First-principles data

compound  symmetry  case  theory  remark  result
Ag2BiGaSe4  No. 82  -  DFT (PBEsol)  doubtful: the cell is unstable against strain in DFT  elastic constant C11 60.48 GPa; elastic constant C12 47.87 GPa; elastic constant C13 48.55 GPa; elastic constant C33 64.68 GPa; elastic constant C44 -8.05 GPa
O6PbRuSc2  No. 146  -  HISS  -  magnetic moment 0.2 μB/atom
BaHfO8V2  No. 164  +1% equibiaxial strain in (10-10)  r2SCAN meta-GGA  -  volume 17 A^3/atom
Ag3Au2Sc2Zn  No. 115  -  DFT (PBEsol)  -  formation energy per atom -0.4 eV/atom
δ-Al3Pd2  -  +1% equibiaxial strain in (11-20)  r2SCAN meta-GGA  -  volume 16 A^3/atom
V2Pd3  I4/mmm  -  BEEF-vdW  -  lowest zone-center optical phonon frequency (negative if imaginary) 88.32 cm⁻¹
CaPSc  No. 129  -  DFT (PBEsol)  -  electron-phonon resistivity at 300 K 90 micro-ohm cm
Sc2S3  C2/c  -  DFT (PBEsol)  -  volume 20 A^3/atom